DFT results

Compound	Symmetry	Case	Theory	Result	experimental value
MnFe4Co4Ni intermetallic	P4mm, no. 99	-3% uniaxial strain along [110]	DFT-PBEsol	lattice parameter a 2.433 angstrom; c lattice constant 17.73 angstrom; crystallographic density Dx 9.071 g/cm3; mean nearest-neighbour distance 2.417 angstrom; minimum first-shell coordination distance d_min of Ni 2.433 angstrom; longest Ni bond length in the first coordination shell 2.525 angstrom	-
KNa2VSe4	I-42m	-	hybrid DFT (HSE06)	lattice parameter a 7.471 angstrom; c lattice constant 8.565 angstrom; crystallographic density Dx 3.140 g/cm3; mean nearest-neighbour distance 2.582 angstrom	-
Sb3InTe6	R3m, no. 160	-	r2SCAN+D3(BJ)	lattice parameter a 4.279 angstrom; c lattice constant 61.13 angstrom; crystallographic density Dx 6.403 g/cm3; mean nearest-neighbour distance 3.003 angstrom	-
cesium lead telluride Cs2PbTe2	Ibam, no. 72	-1.2% biaxial strain in the (001) plane	hybrid DFT (HSE06)	lattice parameter a 8.359 angstrom; b-axis lattice constant 15.44 angstrom; c lattice constant 7.932 angstrom; crystallographic density Dx 4.726 g/cm3; mean nearest-neighbour distance 3.414 angstrom; minimum first-shell coordination distance d_min of Te 3.147 angstrom	-
InAl3N2P2	P3m1, no. 156	-	DFT (r2SCAN)	lattice parameter a 3.514 angstrom; c lattice constant 12.03 angstrom; crystallographic density Dx 3.686 g/cm3; mean nearest-neighbour distance 2.104 angstrom	-
Ag2HgSnS2Te2	C2, no. 5	-	DFT (r2SCAN)	lattice parameter a 13.76 angstrom; b-axis lattice constant 6.087 angstrom; c lattice constant 6.091 angstrom; crystallographic density Dx 6.145 g/cm3; mean nearest-neighbour distance 2.576 angstrom; angle β between the conventional lattice vectors a and c 115.2 °	-
Ca2GeS4	P21/m	+2.4% uniaxial strain along [001]	hybrid DFT (HSE06)	lattice parameter a 6.528 angstrom; b-axis lattice constant 6.656 angstrom; c lattice constant 7.924 angstrom; crystallographic density Dx 2.849 g/cm3; mean nearest-neighbour distance 2.384 angstrom; minimum first-shell coordination distance d_min of Ca 2.826 angstrom	unstrained Ca2GeS4 (orthorhombic, Pnma): density = 2.66 g/cm³ (calculated from X-ray cell)
Sn3Zr2SSe9	P3m1	-	r2SCAN+rVV10	lattice parameter a 3.798 angstrom; c lattice constant 30.92 angstrom; crystallographic density Dx 5.509 g/cm3; mean nearest-neighbour distance 2.690 angstrom	-